DFT results

glassy InGaZnO4, O atom (bonded to 1 Ga and 2 Zn at 1.84 to 1.92 Å), defect-free, quenched sample 3 by r2SCAN meta-GGA (remark: such values missed their lab check; a learned potential made the glass) => ¹⁷O C_Q 5.53 MHz, electric-field-gradient (EFG) asymmetry η 0.59